Computed values

r²SCAN run on Mg2Pd2Si3 (C2/m, No. 12) finished: wavelength of the reflectance dip = 600 nm, reflectivity at the dip = 52 %
r²SCAN run on Ag2GaMg (P4/mmm, No. 123) finished: wavelength of the reflectance dip = 460 nm, reflectivity at the dip = 59 %
r²SCAN run on Al2Ba3Ge2 (C2/m, No. 12) finished: wavelength of the reflectance dip = 700 nm, reflectivity at the dip = 37 %
r²SCAN run on BTiV2 (Cmcm, No. 63) finished: wavelength of the reflectance dip = 430 nm, reflectivity at the dip = 51 %
r²SCAN run on CaYPtZn (Amm2) finished: wavelength of the reflectance dip = 480 nm, reflectivity at the dip = 45 %
r²SCAN run on Ga2NTi3 (P4132, No. 213) finished: wavelength of the reflectance dip = 740 nm, reflectivity at the dip = 44 %
r²SCAN run on AcLiPt2Sn2 (P-3m1, No. 164) finished: wavelength of the reflectance dip = 440 nm, reflectivity at the dip = 37 %
r²SCAN run on Al2AuTc (P4/mmm, No. 123) finished: wavelength of the reflectance dip = 460 nm, reflectivity at the dip = 32 %
r²SCAN run on GeLiRh2 (Fm-3m, No. 225) finished: wavelength of the reflectance dip = 410 nm, reflectivity at the dip = 40 %
r²SCAN run on CoGa5Nb (P4/mmm, No. 123) finished: wavelength of the reflectance dip = 400 nm, reflectivity at the dip = 42 %
r²SCAN run on CaIr2Ta (P4/mmm, No. 123) finished: wavelength of the reflectance dip = 610 nm, reflectivity at the dip = 46 %
r²SCAN run on Ba2CuO4 (I4/mmm, No. 139) finished: wavelength of the reflectance dip = 580 nm, reflectivity at the dip = 38 %
r²SCAN run on AgAuCuGa (F-43m, No. 216) finished: wavelength of the reflectance dip = 540 nm, reflectivity at the dip = 30 %
r²SCAN run on Mg2TiIr3 (Cmmm) finished: wavelength of the reflectance dip = 510 nm, reflectivity at the dip = 48 %
r²SCAN run on Sr2Ta2O5N (P4/mmm) finished: wavelength of the reflectance dip = 620 nm, reflectivity at the dip = 3 %
r²SCAN run on EuMgGa3 (I-4m2) finished: wavelength of the reflectance dip = 690 nm, reflectivity at the dip = 53 %